Relaxed structures from a DFT study of SiCl4 adsorbed on Si-terminated NiSi2(111) precovered with 15.6 Si per nm²

They can include metastable forms and reference structures, such as a clean host or a free molecule. Learned potentials proposed many of the starting structures, and made any amorphous part.

A slab (Cl4Ni36Si91), relaxed in rev-vdW-DF2 with the first 54 atoms held:
131
Lattice="11.5344 0 0 -5.7672 9.9891 0 0 0 32.5" pbc="T T F"
Si 0 2.22 6
Si 3.845 2.22 6
Si 7.69 2.22 6
Si -1.922 5.55 6
Si 1.922 5.55 6
Si 5.767 5.55 6
Si -3.845 8.879 6
Si 0 8.879 6
Si 3.845 8.879 6
Ni 1.922 1.11 6.785
Ni 5.767 1.11 6.785
Ni 9.612 1.11 6.785
Ni 0 4.44 6.785
Ni 3.845 4.44 6.785
Ni 7.69 4.44 6.785
Ni -1.922 7.769 6.785
Ni 1.922 7.769 6.785
Ni 5.767 7.769 6.785
Si 0 0 7.57
Si 3.845 0 7.57
Si 7.69 0 7.57
Si -1.922 3.33 7.57
Si 1.922 3.33 7.57
Si 5.767 3.33 7.57
Si -3.845 6.659 7.57
Si 0 6.659 7.57
Si 3.845 6.659 7.57
Si 1.922 1.11 9.139
Si 5.767 1.11 9.139
Si 9.612 1.11 9.139
Si 0 4.44 9.139
Si 3.845 4.44 9.139
Si 7.69 4.44 9.139
Si -1.922 7.769 9.139
Si 1.922 7.769 9.139
Si 5.767 7.769 9.139
Ni 0 0 9.924
Ni 3.845 0 9.924
Ni 7.69 0 9.924
Ni -1.922 3.33 9.924
Ni 1.922 3.33 9.924
Ni 5.767 3.33 9.924
Ni -3.845 6.659 9.924
Ni 0 6.659 9.924
Ni 3.845 6.659 9.924
Si 0 2.22 10.709
Si 3.845 2.22 10.709
Si 7.69 2.22 10.709
Si -1.922 5.55 10.709
Si 1.922 5.55 10.709
Si 5.767 5.55 10.709
Si -3.845 8.879 10.709
Si 0 8.879 10.709
Si 3.845 8.879 10.709
Si -1.899 3.316 12.276
Si 1.945 3.316 12.278
Si 5.79 3.316 12.278
Si -3.821 6.646 12.279
Si 0.023 6.646 12.279
Si 3.868 6.646 12.277
Si -5.743 9.975 12.275
Si -1.899 9.975 12.279
Si 1.945 9.975 12.276
Ni 0.021 2.205 13.062
Ni 3.867 2.206 13.068
Ni 7.714 2.205 13.063
Ni -1.9 5.536 13.07
Ni 1.944 5.537 13.068
Ni 5.79 5.537 13.068
Ni -3.822 8.866 13.068
Ni 0.023 8.866 13.069
Ni 3.868 8.868 13.062
Si 1.944 1.098 13.862
Si 5.792 1.098 13.861
Si 9.635 1.096 13.864
Si 0.023 4.423 13.861
Si 3.868 4.426 13.863
Si 7.712 4.423 13.861
Si -1.899 7.756 13.86
Si 1.948 7.757 13.861
Si 5.788 7.757 13.861
Si 0.038 2.195 15.413
Si 3.884 2.196 15.42
Si 7.731 2.195 15.413
Si -1.883 5.525 15.422
Si 1.961 5.527 15.419
Si 5.807 5.527 15.42
Si -3.806 8.857 15.421
Si 0.041 8.857 15.422
Si 3.885 8.858 15.412
Ni 1.965 1.084 16.223
Ni 5.818 1.085 16.223
Ni 9.659 1.082 16.229
Ni 0.046 4.407 16.221
Ni 3.89 4.413 16.227
Ni 7.737 4.407 16.222
Ni -1.875 7.742 16.221
Ni 1.974 7.745 16.221
Ni 5.81 7.744 16.223
Si -1.88 3.303 16.971
Si 1.965 3.305 16.971
Si 5.809 3.305 16.971
Si -3.804 6.632 16.957
Si 0.046 6.632 16.955
Si 3.887 6.634 16.971
Si -5.725 9.964 16.972
Si -1.878 9.967 16.959
Si 1.967 9.965 16.971
Si 1.859 1.146 18.637
Si 5.73 1.145 18.636
Si 9.562 1.138 18.641
Si -0.051 4.453 18.634
Si 3.795 4.468 18.64
Si 7.64 4.453 18.635
Si -1.975 7.801 18.637
Si 1.885 7.807 18.634
Si 5.703 7.806 18.637
Si -0.037 6.681 19.543
Si 7.633 6.68 19.547
Si 3.799 0.039 19.553
Si 7.647 0.029 19.603
Si 11.483 0.03 19.604
Si 1.876 3.358 19.602
Si 5.72 3.356 19.602
Si 9.566 3.351 19.601
Si 3.797 6.685 19.602
Cl -1.934 5.82 22.825
Cl -3.599 8.703 22.846
Cl -0.271 8.702 22.86
Si -1.937 7.735 23.526
Cl -1.946 7.712 25.559

A slab (Cl4Ni36Si91), relaxed in rev-vdW-DF2 with the first 54 atoms held:
131
Lattice="11.5344 0 0 -5.7672 9.9891 0 0 0 32.5" pbc="T T F"
Si 0 2.22 6
Si 3.845 2.22 6
Si 7.69 2.22 6
Si -1.922 5.55 6
Si 1.922 5.55 6
Si 5.767 5.55 6
Si -3.845 8.879 6
Si 0 8.879 6
Si 3.845 8.879 6
Ni 1.922 1.11 6.785
Ni 5.767 1.11 6.785
Ni 9.612 1.11 6.785
Ni 0 4.44 6.785
Ni 3.845 4.44 6.785
Ni 7.69 4.44 6.785
Ni -1.922 7.769 6.785
Ni 1.922 7.769 6.785
Ni 5.767 7.769 6.785
Si 0 0 7.57
Si 3.845 0 7.57
Si 7.69 0 7.57
Si -1.922 3.33 7.57
Si 1.922 3.33 7.57
Si 5.767 3.33 7.57
Si -3.845 6.659 7.57
Si 0 6.659 7.57
Si 3.845 6.659 7.57
Si 1.922 1.11 9.139
Si 5.767 1.11 9.139
Si 9.612 1.11 9.139
Si 0 4.44 9.139
Si 3.845 4.44 9.139
Si 7.69 4.44 9.139
Si -1.922 7.769 9.139
Si 1.922 7.769 9.139
Si 5.767 7.769 9.139
Ni 0 0 9.924
Ni 3.845 0 9.924
Ni 7.69 0 9.924
Ni -1.922 3.33 9.924
Ni 1.922 3.33 9.924
Ni 5.767 3.33 9.924
Ni -3.845 6.659 9.924
Ni 0 6.659 9.924
Ni 3.845 6.659 9.924
Si 0 2.22 10.709
Si 3.845 2.22 10.709
Si 7.69 2.22 10.709
Si -1.922 5.55 10.709
Si 1.922 5.55 10.709
Si 5.767 5.55 10.709
Si -3.845 8.879 10.709
Si 0 8.879 10.709
Si 3.845 8.879 10.709
Si -1.899 3.317 12.278
Si 1.946 3.316 12.277
Si 5.791 3.316 12.28
Si -3.821 6.646 12.278
Si 0.023 6.646 12.273
Si 3.868 6.646 12.277
Si -5.745 9.976 12.277
Si -1.899 9.976 12.278
Si 1.945 9.976 12.278
Ni 0.023 2.208 13.066
Ni 3.868 2.207 13.07
Ni 7.712 2.207 13.071
Ni -1.897 5.538 13.063
Ni 1.943 5.537 13.062
Ni 5.79 5.536 13.07
Ni -3.821 8.866 13.067
Ni 0.023 8.863 13.063
Ni 3.866 8.865 13.066
Si 1.944 1.096 13.863
Si 5.79 1.092 13.859
Si 9.637 1.096 13.862
Si 0.024 4.427 13.863
Si 3.865 4.428 13.859
Si 7.717 4.429 13.859
Si -1.899 7.755 13.864
Si 1.945 7.755 13.863
Si 5.79 7.757 13.863
Si 0.04 2.198 15.418
Si 3.885 2.196 15.422
Si 7.729 2.197 15.423
Si -1.878 5.528 15.414
Si 1.96 5.528 15.413
Si 5.807 5.527 15.422
Si -3.805 8.856 15.418
Si 0.04 8.851 15.414
Si 3.884 8.856 15.418
Ni 1.969 1.083 16.225
Ni 5.814 1.073 16.218
Ni 9.658 1.083 16.224
Ni 0.048 4.414 16.226
Ni 3.885 4.416 16.22
Ni 7.745 4.417 16.218
Ni -1.874 7.741 16.227
Ni 1.969 7.74 16.226
Ni 5.814 7.743 16.225
Si 5.812 3.303 16.937
Si -1.876 3.305 16.968
Si 1.964 3.304 16.97
Si -3.801 6.637 16.969
Si 0.043 6.634 16.975
Si 3.888 6.636 16.97
Si -5.725 9.965 16.972
Si -1.881 9.962 16.969
Si 1.967 9.961 16.968
Si 1.871 1.138 18.639
Si 5.716 1.114 18.631
Si 9.564 1.137 18.637
Si -0.05 4.474 18.639
Si 3.771 4.482 18.634
Si 7.66 4.482 18.631
Si -1.968 7.795 18.64
Si 1.868 7.795 18.639
Si 5.717 7.799 18.639
Si 5.721 3.356 19.489
Si 3.794 0.022 19.595
Si 7.649 0.022 19.59
Si 11.488 0.026 19.598
Si 1.868 3.354 19.595
Si 9.572 3.354 19.591
Si -0.046 6.686 19.607
Si 3.796 6.694 19.596
Si 7.645 6.692 19.595
Cl 5.786 1.397 22.823
Cl 4.106 4.273 22.823
Cl 7.438 4.29 22.826
Si 5.776 3.32 23.502
Cl 5.775 3.319 25.536

A slab (Cl4Ni36Si91), relaxed in rev-vdW-DF2 with the first 54 atoms held:
131
Lattice="11.5344 0 0 -5.7672 9.9891 0 0 0 32.5" pbc="T T F"
Si 0 2.22 6
Si 3.845 2.22 6
Si 7.69 2.22 6
Si -1.922 5.55 6
Si 1.922 5.55 6
Si 5.767 5.55 6
Si -3.845 8.879 6
Si 0 8.879 6
Si 3.845 8.879 6
Ni 1.922 1.11 6.785
Ni 5.767 1.11 6.785
Ni 9.612 1.11 6.785
Ni 0 4.44 6.785
Ni 3.845 4.44 6.785
Ni 7.69 4.44 6.785
Ni -1.922 7.769 6.785
Ni 1.922 7.769 6.785
Ni 5.767 7.769 6.785
Si 0 0 7.57
Si 3.845 0 7.57
Si 7.69 0 7.57
Si -1.922 3.33 7.57
Si 1.922 3.33 7.57
Si 5.767 3.33 7.57
Si -3.845 6.659 7.57
Si 0 6.659 7.57
Si 3.845 6.659 7.57
Si 1.922 1.11 9.139
Si 5.767 1.11 9.139
Si 9.612 1.11 9.139
Si 0 4.44 9.139
Si 3.845 4.44 9.139
Si 7.69 4.44 9.139
Si -1.922 7.769 9.139
Si 1.922 7.769 9.139
Si 5.767 7.769 9.139
Ni 0 0 9.924
Ni 3.845 0 9.924
Ni 7.69 0 9.924
Ni -1.922 3.33 9.924
Ni 1.922 3.33 9.924
Ni 5.767 3.33 9.924
Ni -3.845 6.659 9.924
Ni 0 6.659 9.924
Ni 3.845 6.659 9.924
Si 0 2.22 10.709
Si 3.845 2.22 10.709
Si 7.69 2.22 10.709
Si -1.922 5.55 10.709
Si 1.922 5.55 10.709
Si 5.767 5.55 10.709
Si -3.845 8.879 10.709
Si 0 8.879 10.709
Si 3.845 8.879 10.709
Si -1.899 3.316 12.276
Si 1.946 3.316 12.275
Si 5.791 3.316 12.279
Si -3.822 6.646 12.278
Si 0.023 6.646 12.276
Si 3.868 6.646 12.278
Si -5.744 9.976 12.277
Si -1.899 9.975 12.279
Si 1.945 9.976 12.279
Ni 0.023 2.209 13.062
Ni 3.867 2.207 13.068
Ni 7.713 2.207 13.069
Ni -1.898 5.535 13.063
Ni 1.943 5.534 13.062
Ni 5.79 5.535 13.068
Ni -3.822 8.866 13.068
Ni 0.023 8.865 13.07
Ni 3.867 8.866 13.068
Si 1.944 1.097 13.861
Si 5.79 1.096 13.86
Si 9.638 1.098 13.861
Si 0.024 4.426 13.864
Si 3.866 4.427 13.862
Si 7.715 4.428 13.861
Si -1.9 7.753 13.861
Si 1.946 7.752 13.861
Si 5.79 7.756 13.863
Si 0.041 2.198 15.412
Si 3.884 2.197 15.421
Si 7.731 2.197 15.422
Si -1.88 5.524 15.413
Si 1.961 5.524 15.413
Si 5.807 5.526 15.42
Si -3.805 8.856 15.42
Si 0.04 8.854 15.422
Si 3.884 8.856 15.42
Ni 1.966 1.085 16.223
Ni 5.814 1.082 16.221
Ni 9.664 1.085 16.221
Ni 0.048 4.411 16.229
Ni 3.888 4.414 16.223
Ni 7.741 4.414 16.222
Ni -1.875 7.736 16.222
Ni 1.969 7.736 16.221
Ni 5.813 7.742 16.227
Si -1.878 3.305 16.971
Si 1.965 3.304 16.972
Si 5.811 3.307 16.959
Si -3.803 6.634 16.97
Si 0.043 6.632 16.971
Si 3.888 6.634 16.971
Si -5.724 9.963 16.971
Si -1.881 9.961 16.958
Si 1.969 9.961 16.954
Si 1.859 1.146 18.637
Si 5.714 1.141 18.637
Si 9.576 1.147 18.634
Si -0.049 4.467 18.64
Si 3.782 4.475 18.637
Si 7.653 4.474 18.635
Si -1.971 7.782 18.635
Si 1.872 7.781 18.633
Si 5.717 7.798 18.64
Si 3.788 0.02 19.55
Si 7.653 0.02 19.54
Si 11.487 0.025 19.602
Si 1.872 3.358 19.604
Si 5.721 3.368 19.553
Si 9.57 3.358 19.602
Si -0.046 6.68 19.601
Si 3.799 6.687 19.602
Si 7.643 6.686 19.601
Cl 7.435 2.022 22.84
Cl -0.004 9.133 22.836
Cl 4.108 2.031 22.856
Si 5.772 1.063 23.526
Cl 5.781 1.055 25.56

A slab (Cl4Ni36Si91), relaxed in rev-vdW-DF2 with the first 54 atoms held:
131
Lattice="11.5344 0 0 -5.7672 9.9891 0 0 0 32.5" pbc="T T F"
Si 0 2.22 6
Si 3.845 2.22 6
Si 7.69 2.22 6
Si -1.922 5.55 6
Si 1.922 5.55 6
Si 5.767 5.55 6
Si -3.845 8.879 6
Si 0 8.879 6
Si 3.845 8.879 6
Ni 1.922 1.11 6.785
Ni 5.767 1.11 6.785
Ni 9.612 1.11 6.785
Ni 0 4.44 6.785
Ni 3.845 4.44 6.785
Ni 7.69 4.44 6.785
Ni -1.922 7.769 6.785
Ni 1.922 7.769 6.785
Ni 5.767 7.769 6.785
Si 0 0 7.57
Si 3.845 0 7.57
Si 7.69 0 7.57
Si -1.922 3.33 7.57
Si 1.922 3.33 7.57
Si 5.767 3.33 7.57
Si -3.845 6.659 7.57
Si 0 6.659 7.57
Si 3.845 6.659 7.57
Si 1.922 1.11 9.139
Si 5.767 1.11 9.139
Si 9.612 1.11 9.139
Si 0 4.44 9.139
Si 3.845 4.44 9.139
Si 7.69 4.44 9.139
Si -1.922 7.769 9.139
Si 1.922 7.769 9.139
Si 5.767 7.769 9.139
Ni 0 0 9.924
Ni 3.845 0 9.924
Ni 7.69 0 9.924
Ni -1.922 3.33 9.924
Ni 1.922 3.33 9.924
Ni 5.767 3.33 9.924
Ni -3.845 6.659 9.924
Ni 0 6.659 9.924
Ni 3.845 6.659 9.924
Si 0 2.22 10.709
Si 3.845 2.22 10.709
Si 7.69 2.22 10.709
Si -1.922 5.55 10.709
Si 1.922 5.55 10.709
Si 5.767 5.55 10.709
Si -3.845 8.879 10.709
Si 0 8.879 10.709
Si 3.845 8.879 10.709
Si -1.899 3.316 12.277
Si 1.946 3.316 12.28
Si 5.79 3.316 12.278
Si -3.822 6.646 12.273
Si 0.023 6.645 12.277
Si 3.868 6.646 12.278
Si -5.744 9.975 12.278
Si -1.9 9.975 12.278
Si 1.945 9.976 12.277
Ni 0.023 2.207 13.07
Ni 3.867 2.207 13.071
Ni 7.712 2.208 13.066
Ni -1.902 5.537 13.063
Ni 1.945 5.536 13.07
Ni 5.792 5.538 13.063
Ni -3.823 8.863 13.063
Ni 0.021 8.865 13.067
Ni 3.868 8.865 13.066
Si 1.945 1.092 13.859
Si 5.791 1.095 13.862
Si 9.634 1.096 13.863
Si 0.019 4.428 13.859
Si 3.871 4.428 13.859
Si 7.713 4.427 13.863
Si -1.9 7.755 13.863
Si 1.945 7.757 13.863
Si 5.791 7.755 13.864
Si 0.039 2.196 15.422
Si 3.884 2.196 15.422
Si 7.729 2.197 15.418
Si -1.886 5.527 15.413
Si 1.962 5.526 15.422
Si 5.811 5.528 15.414
Si -3.805 8.851 15.414
Si 0.039 8.855 15.418
Si 3.884 8.856 15.418
Ni 1.969 1.073 16.218
Ni 5.813 1.083 16.224
Ni 9.658 1.082 16.225
Ni 0.04 4.416 16.22
Ni 3.899 4.417 16.219
Ni 7.737 4.414 16.226
Ni -1.877 7.74 16.226
Ni 1.969 7.742 16.225
Ni 5.815 7.741 16.227
Si 1.967 3.303 16.937
Si -1.881 3.304 16.969
Si 5.812 3.304 16.968
Si -3.802 6.634 16.974
Si 0.042 6.636 16.97
Si 3.888 6.636 16.97
Si -5.726 9.961 16.969
Si -1.878 9.961 16.968
Si 1.964 9.964 16.972
Si 1.87 1.113 18.631
Si 5.718 1.136 18.637
Si 9.56 1.136 18.638
Si -0.074 4.481 18.634
Si 3.814 4.48 18.631
Si 7.638 4.472 18.639
Si -1.978 7.794 18.639
Si 1.872 7.798 18.639
Si 5.721 7.793 18.64
Si 1.875 3.355 19.49
Si 3.803 0.021 19.591
Si 7.643 0.025 19.598
Si 11.482 0.02 19.593
Si 5.726 3.353 19.592
Si 9.556 3.353 19.594
Si -0.049 6.693 19.595
Si 3.8 6.691 19.597
Si 7.643 6.684 19.607
Cl 1.891 1.381 22.819
Cl 0.24 4.274 22.813
Cl 3.571 4.258 22.837
Si 1.896 3.303 23.5
Cl 1.881 3.298 25.535

A slab (Cl4Ni36Si91), relaxed in rev-vdW-DF2 with the first 54 atoms held:
131
Lattice="11.5344 0 0 -5.7672 9.9891 0 0 0 32.5" pbc="T T F"
Si 0 2.22 6
Si 3.845 2.22 6
Si 7.69 2.22 6
Si -1.922 5.55 6
Si 1.922 5.55 6
Si 5.767 5.55 6
Si -3.845 8.879 6
Si 0 8.879 6
Si 3.845 8.879 6
Ni 1.922 1.11 6.785
Ni 5.767 1.11 6.785
Ni 9.612 1.11 6.785
Ni 0 4.44 6.785
Ni 3.845 4.44 6.785
Ni 7.69 4.44 6.785
Ni -1.922 7.769 6.785
Ni 1.922 7.769 6.785
Ni 5.767 7.769 6.785
Si 0 0 7.57
Si 3.845 0 7.57
Si 7.69 0 7.57
Si -1.922 3.33 7.57
Si 1.922 3.33 7.57
Si 5.767 3.33 7.57
Si -3.845 6.659 7.57
Si 0 6.659 7.57
Si 3.845 6.659 7.57
Si 1.922 1.11 9.139
Si 5.767 1.11 9.139
Si 9.612 1.11 9.139
Si 0 4.44 9.139
Si 3.845 4.44 9.139
Si 7.69 4.44 9.139
Si -1.922 7.769 9.139
Si 1.922 7.769 9.139
Si 5.767 7.769 9.139
Ni 0 0 9.924
Ni 3.845 0 9.924
Ni 7.69 0 9.924
Ni -1.922 3.33 9.924
Ni 1.922 3.33 9.924
Ni 5.767 3.33 9.924
Ni -3.845 6.659 9.924
Ni 0 6.659 9.924
Ni 3.845 6.659 9.924
Si 0 2.22 10.709
Si 3.845 2.22 10.709
Si 7.69 2.22 10.709
Si -1.922 5.55 10.709
Si 1.922 5.55 10.709
Si 5.767 5.55 10.709
Si -3.845 8.879 10.709
Si 0 8.879 10.709
Si 3.845 8.879 10.709
Si -1.899 3.317 12.277
Si 1.946 3.317 12.278
Si 5.79 3.317 12.278
Si -3.822 6.647 12.278
Si 0.024 6.646 12.277
Si 3.868 6.646 12.28
Si -5.744 9.976 12.278
Si -1.899 9.976 12.273
Si 1.946 9.976 12.277
Ni 0.023 2.207 13.066
Ni 3.868 2.204 13.063
Ni 7.712 2.206 13.066
Ni -1.899 5.538 13.066
Ni 1.946 5.537 13.07
Ni 5.79 5.537 13.071
Ni -3.819 8.868 13.063
Ni 0.021 8.868 13.062
Ni 3.868 8.866 13.07
Si 1.946 1.097 13.863
Si 5.79 1.096 13.863
Si 9.635 1.099 13.863
Si 0.022 4.426 13.863
Si 3.868 4.422 13.859
Si 7.714 4.426 13.863
Si -1.898 7.757 13.863
Si 1.942 7.758 13.86
Si 5.794 7.759 13.859
Si 0.04 2.197 15.418
Si 3.885 2.193 15.413
Si 7.729 2.197 15.418
Si -1.883 5.528 15.418
Si 1.962 5.527 15.423
Si 5.807 5.527 15.423
Si -3.8 8.859 15.413
Si 0.038 8.858 15.413
Si 3.885 8.857 15.423
Ni 1.971 1.083 16.225
Ni 5.814 1.082 16.225
Ni 9.659 1.084 16.226
Ni 0.046 4.413 16.226
Ni 3.892 4.403 16.219
Ni 7.736 4.413 16.225
Ni -1.874 7.744 16.225
Ni 1.963 7.747 16.22
Ni 5.823 7.748 16.218
Si 3.89 6.634 16.937
Si -1.88 3.306 16.973
Si 1.964 3.303 16.969
Si 5.812 3.303 16.969
Si -3.798 6.635 16.968
Si 0.042 6.635 16.97
Si -5.723 9.968 16.968
Si -1.879 9.965 16.973
Si 1.965 9.967 16.97
Si 1.879 1.137 18.637
Si 5.713 1.139 18.637
Si 9.562 1.142 18.64
Si 3.794 4.445 18.632
Si -0.051 4.47 18.64
Si 7.641 4.469 18.638
Si -1.971 7.806 18.636
Si 1.849 7.814 18.637
Si 5.738 7.814 18.632
Si 3.799 6.688 19.489
Si 3.8 0.028 19.604
Si 7.639 0.037 19.595
Si 11.494 0.036 19.592
Si 1.873 3.351 19.593
Si 5.724 3.352 19.593
Si 9.566 3.358 19.599
Si -0.055 6.688 19.597
Si 7.652 6.688 19.59
Cl 2.213 5.703 22.833
Cl 5.543 5.75 22.837
Cl 3.836 8.61 22.82
Si 3.864 6.691 23.509
Cl 3.861 6.702 25.544
